Simulation summary

We ran PBEsol on K2Na2OBr2 [I4/mmm] and found that its shear modulus (Hill average) is 9.67 GPa, its Young's modulus (Hill average) is 24.86 GPa, its elastic constant C11 is 37.77 GPa, its elastic constant C12 is 2.16 GPa, its elastic constant C13 is 12.48 GPa and its elastic constant C33 is 50.30 GPa.
When Hf2Zr5TiC4N4 [C2/m] is calculated with PET-OMat-S (machine-learned potential), the shear modulus (Hill average) is 152.3 GPa, the Young's modulus (Hill average) is 374.1 GPa, the highest zone-centre vibration of the computed cell is 656.1 cm⁻¹, the energy of mixing from HfTi3C2N2 and HfZr3C2N2 in the R-3m structure is 20.39 meV/atom, the Poisson's ratio (Hill average) is 0.228 and the longitudinal speed of sound in a polycrystal is 7.254 km/s.
When Cd3HgS3Se [Cm] is calculated with MACE-MPA-0 (machine-learned potential), the shear modulus (Hill average) is 14.21 GPa, the Young's modulus (Hill average) is 38.73 GPa, the Poisson's ratio (Hill average) is 0.363, the longitudinal speed of sound in a polycrystal is 3.497 km/s, the transverse speed of sound in a polycrystal is 1.623 km/s and the elastic Debye temperature is 180.5 K.
When FeCo6Ni2 [C2/m] is calculated with MACE-MPA-0 (machine-learned potential), the shear modulus (Hill average) is 92.09 GPa, the Young's modulus (Hill average) is 237.0 GPa, the highest zone-centre vibration of the computed cell is 241.0 cm⁻¹, the Poisson's ratio (Hill average) is 0.287, the longitudinal speed of sound in a polycrystal is 5.921 km/s and the transverse speed of sound in a polycrystal is 3.237 km/s.